DFT results

r²SCAN run on Pr3Pt2 in R-3 finished: Pr 5d projected DOS at the Fermi level (states/eV per Pr atom) = 1.15, Pt 5d projected DOS at the Fermi level (states/eV per Pt atom) = 0.15
r2SCAN+rVV10 run on orthorhombic Ba3Au3As2 in Cmcm, orthorhombic finished: CIELAB lightness = 71, a* coordinate in CIELAB color space = -1, yellowness (b*) = 1, chroma C* = 2
r²SCAN run on Zr2Ti5Co2Ni in P4/mbm finished: magnetic moment per atom = 0.15 μ_B/atom
r²SCAN run on hexagonal YbCuPb in P6_3/mmc, hexagonal finished: Yb 5d projected DOS at the Fermi level (states/eV per Yb atom) = 0.43, Yb 4f projected DOS at the Fermi level (states/eV per Yb atom) = 1.18, Cu 3d projected DOS at the Fermi level (states/eV per Cu atom) = 0.13, Pb 6s projected DOS at the Fermi level (states/eV per Pb atom) = 0.013, Pb 6p projected DOS at the Fermi level (states/eV per Pb atom) = 0.57
r2SCAN shifted to the HSE06 gap + SOC run on rhombohedral CsTl2BiBr6 in R3, rhombohedral finished: photon energy at which the direct absorption coefficient reaches 1 μm⁻¹ = 2.81 eV, calculated absorption onset energy minus bandgap = 0.04 eV, photon energy at which the direct absorption coefficient reaches 10 μm⁻¹ = 3.18 eV, α_direct at λ = 589 nm = 0.00 per μm, ideal solar conversion efficiency of a 0.5 micron thick PV cell without phonon-assisted absorption = 6.6 %
r²SCAN run on orthorhombic CaMg3Pd in Pnma, orthorhombic finished: reflectivity at 450 nm = 71 %, reflectivity at 550 nm = 82 %, reflectivity at 633 nm = 85 %, reflectivity at 650 nm = 85 %
r2SCAN+rVV10 run on Mo2Te3Se in P3m1 finished: Bader volume averaged over Mo sites = 15.6 Å³, Bader volume averaged over Te sites = 29.6 Å³, Bader volume averaged over Se sites = 26.0 Å³
r2SCAN+U run on MgScVO4 in C2/m finished: pressure derivative of the band gap = -5.2 meV/GPa, calculated derivative of the band gap with respect to ln V = 0.86 eV, d ln M/d ln V = 0.12, bulk modulus B = 165 GPa